| Crystal | Functional | Remark | Activation enthalpy of diffusion in the [001] direction, including any defect formation enthalpy [eV] | Activation enthalpy of diffusion in the [1$\bar{3}$0] direction, including any defect formation enthalpy [eV] | Activation energy in the easiest direction minus the bulk value [eV] | Activation energy in the easiest direction minus the bulk value, plus the segregation energy [eV] |
|---|---|---|---|---|---|---|
| Ge migration along the Σ5 (310)[001] symmetric tilt grain boundary in fcc Rh | GGA-PBEsol | the same calculation in r2SCAN missed its lab check; may depend on the cell's width | 2.05 | 1.85 | -1.60 | -2.27 |